First-principles data

Nb2S2TeSe (space group R3m), +0.75% biaxial strain in the (0001) plane by DFT-LDA (remark: doubtful: it includes the strain energy of another functional's geometry) => strain energy E_s 2.706 meV/atom
cristobalite-type GeO₂ (space group P4₁2₁2), +0.8% biaxial strain parallel to (110) by MACE-MPA-0 (machine-learned potential) => strain energy E_s 0.255 meV/atom, average in-plane stress (σ_xx + σ_yy)/2 (tensile > 0) 0.319 GPa